{"compound": "amorphous HfO2 with 6.7 OH per nm²", "system": "surface O atom (bonded to H and Hf, and to Si of the adsorbate; 0.1 Å below the adsorbate-free surface's top heavy atom; one of 2 alike) beside intact adsorbed SiI4, coverage 0.84 per nm²", "method": "r2SCAN on r2SCAN+rVV10 geometries", "remark": "one small patch, and a learned potential made the glass; at best metastable, as a reacted form is lower", "Bader charge on O in the ground state [e]": -1.47, "Q_Bader of O (final state, incl. core-hole charge) [e]": -0.93, "highest minus lowest initial-state O 1s core-level shift (CLS) among like atoms [eV]": 0.18}